Formula & Space group & Functional & Result \\
\hline
Ce2PbRb2S6 & C2/m & r2SCAN + SOC & valence-band spin splitting 0.00 meV; k-linear spin-splitting coefficient of the valence band 0.00 eV Å; SOC-induced conduction-band spin splitting 0.00 meV; k-linear conduction-band spin-splitting coefficient 0.00 eV Å \\
KNbV$_2$O$_8$ & Pnma & r2SCAN + SOC & valence-band spin splitting 0.00 meV; k-linear spin-splitting coefficient of the valence band 0.00 eV Å; SOC-induced conduction-band spin splitting 0.00 meV; k-linear conduction-band spin-splitting coefficient 0.00 eV Å \\
RbAuBr4 & P21/c & r2SCAN + SOC & valence-band spin splitting 0.00 meV; k-linear spin-splitting coefficient of the valence band 0.00 eV Å; SOC-induced conduction-band spin splitting 0.00 meV; k-linear conduction-band spin-splitting coefficient 0.00 eV Å \\
C24H14O4 & P-1 & r2SCAN + SOC & valence-band spin splitting 0.00 meV; k-linear spin-splitting coefficient of the valence band 0.00 eV Å; SOC-induced conduction-band spin splitting 0.00 meV; k-linear conduction-band spin-splitting coefficient 0.00 eV Å \\
Rb$_2$SnF$_6$ & P$\bar{3}$m1 & r2SCAN + SOC & valence-band spin splitting 0.00 meV; k-linear spin-splitting coefficient of the valence band 0.00 eV Å; SOC-induced conduction-band spin splitting 0.00 meV; k-linear conduction-band spin-splitting coefficient 0.00 eV Å \\
C$_8$H$_8$N$_2$O$_3$ & P$\bar{1}$ & r2SCAN + SOC & valence-band spin splitting 0.00 meV; k-linear spin-splitting coefficient of the valence band 0.00 eV Å; SOC-induced conduction-band spin splitting 0.00 meV; k-linear conduction-band spin-splitting coefficient 0.00 eV Å \\
Bi$_2$ZnF$_{12}$ & P$\bar{1}$ & r2SCAN + SOC & valence-band spin splitting 0.00 meV; k-linear spin-splitting coefficient of the valence band 0.00 eV Å; SOC-induced conduction-band spin splitting 0.00 meV; k-linear conduction-band spin-splitting coefficient 0.00 eV Å \\
C26H34N2O4S4 & P-1 & r2SCAN + SOC & valence-band spin splitting 0.00 meV; k-linear spin-splitting coefficient of the valence band 0.00 eV Å; SOC-induced conduction-band spin splitting 0.00 meV; k-linear conduction-band spin-splitting coefficient 0.00 eV Å \\
K$_3$Bi$_2$ScS$_6$ & C2/m & r2SCAN + SOC & valence-band spin splitting 0.00 meV; k-linear spin-splitting coefficient of the valence band 0.00 eV Å; SOC-induced conduction-band spin splitting 0.00 meV; k-linear conduction-band spin-splitting coefficient 0.00 eV Å \\
Li2SrBr4 & C2/m & r2SCAN + SOC & valence-band spin splitting 0.00 meV; k-linear spin-splitting coefficient of the valence band 0.00 eV Å; SOC-induced conduction-band spin splitting 0.00 meV; k-linear conduction-band spin-splitting coefficient 0.00 eV Å \\
AgGeNbO$_5$ & C2/c & r2SCAN + SOC & valence-band spin splitting 0.00 meV; k-linear spin-splitting coefficient of the valence band 0.00 eV Å; SOC-induced conduction-band spin splitting 0.00 meV; k-linear conduction-band spin-splitting coefficient 0.00 eV Å \\
SrAg2S2 & I41/amd & r2SCAN + SOC & valence-band spin splitting 0.00 meV; k-linear spin-splitting coefficient of the valence band 0.00 eV Å; SOC-induced conduction-band spin splitting 0.00 meV; k-linear conduction-band spin-splitting coefficient 0.00 eV Å \\
Li2PbGeS4 & I-42m & r2SCAN + SOC & valence-band spin splitting 0.00 meV; SOC-induced conduction-band spin splitting 1400 meV \\
CsZrF$_5$ & P4/mmm & r2SCAN + SOC & valence-band spin splitting 0.00 meV; k-linear spin-splitting coefficient of the valence band 0.00 eV Å; SOC-induced conduction-band spin splitting 0.00 meV; k-linear conduction-band spin-splitting coefficient 0.00 eV Å \\
RbTlGa$_2$I$_4$ & P2/m & r2SCAN + SOC & valence-band spin splitting 0.00 meV; k-linear spin-splitting coefficient of the valence band 0.00 eV Å; SOC-induced conduction-band spin splitting 0.00 meV; k-linear conduction-band spin-splitting coefficient 0.00 eV Å \\
Cs$_4$HSeCl & I4mm & r2SCAN + SOC & valence-band spin splitting 0.00 meV; SOC-induced conduction-band spin splitting 0.00 meV \\
CaB$_3$O$_5$(OH) & Pna2$_1$ & r2SCAN + SOC & valence-band spin splitting 0.00 meV; SOC-induced conduction-band spin splitting 0.00 meV \\
ordered Cs$_{0.5}$Rb$_{0.375}$Na$_{0.125}$Br & R$\bar{3}$m & r2SCAN + SOC & valence-band spin splitting 0.00 meV; k-linear spin-splitting coefficient of the valence band 0.00 eV Å; SOC-induced conduction-band spin splitting 0.00 meV; k-linear conduction-band spin-splitting coefficient 0.00 eV Å \\
NbBr$_2$Cl$_2$ & Immm & r2SCAN + SOC & valence-band spin splitting 0.00 meV; k-linear spin-splitting coefficient of the valence band 0.00 eV Å; SOC-induced conduction-band spin splitting 0.00 meV; k-linear conduction-band spin-splitting coefficient 0.00 eV Å \\
MoOF$_4$ & P2$_1$/c & r2SCAN + SOC & valence-band spin splitting 0.00 meV; k-linear spin-splitting coefficient of the valence band 0.00 eV Å; SOC-induced conduction-band spin splitting 0.00 meV; k-linear conduction-band spin-splitting coefficient 0.00 eV Å \\
Cu2O3 & Fdd2 & r2SCAN + SOC & valence-band spin splitting 1 meV; SOC-induced conduction-band spin splitting 13 meV \\
GaSF & P3m1 & r2SCAN + SOC & valence-band spin splitting 17 meV; SOC-induced conduction-band spin splitting 0.00 meV \\
C6H6AgN3O5 & P-1 & r2SCAN + SOC & valence-band spin splitting 0.00 meV; k-linear spin-splitting coefficient of the valence band 0.00 eV Å; SOC-induced conduction-band spin splitting 0.00 meV; k-linear conduction-band spin-splitting coefficient 0.00 eV Å \\
Na2InSbSe4 & P2/m & r2SCAN + SOC & valence-band spin splitting 0.00 meV; k-linear spin-splitting coefficient of the valence band 0.00 eV Å; SOC-induced conduction-band spin splitting 0.00 meV; k-linear conduction-band spin-splitting coefficient 0.00 eV Å \\